{"formula": "bare θ-TaN(0001), ending in Ta", "case": "surface Ta atom (bonded to H and 3 N; level with the adsorbate-free surface's top heavy atom) beside reacted EtOH (split into C2H5O (on Ta) and H (on Ta)), adsorption density 1.12 nm⁻²", "xc": "r2SCAN ΔSCF on r2SCAN+rVV10 geometries", "remark": "its lab check passed, but had no case like this; the surface is metastable, as it has a lower form; its calibration, in a metal, may not carry over; other products may be lower", "Ta 4f7/2 core-level binding energy relative to E_F (calibrated against one experimental peak) [eV]": 22.58}
{"formula": "clean Ta(110) surface", "case": "surface Ta atom (bonded to 10 Ta, and to O and C of the adsorbate; 0.1 Å above the adsorbate-free surface's top heavy atom; one of 4 alike) beside intact adsorbed Mo(CO)6, adsorption density 0.81 nm⁻²", "xc": "r2SCAN ΔSCF on r2SCAN+rVV10 geometries", "remark": "its lab check passed, but had no case like this", "Ta 4f7/2 core-level binding energy relative to E_F (calibrated against one experimental peak) [eV]": 22.33, "Ta 4f7/2 core-level shift with respect to the substrate line [eV]": 0.76, "Ta 4f7/2 CLS in the initial-state approximation, relative to the substrate peak [eV]": 0.81, "final-state contribution to the Ta 4f7/2 core-level shift relative to the substrate peak [eV]": -0.05}